First-principles data

We ran r²SCAN on Zr4NiPtGe2Si2 (Cm) and found that its N(E) within ~0.2 eV of E$_F$ is 0.462 states/eV per atom.

When OsRuRh8 (P2/m) is calculated with LDA, the N(E) within ~0.2 eV of E$_F$ is 1.171 states/eV per atom.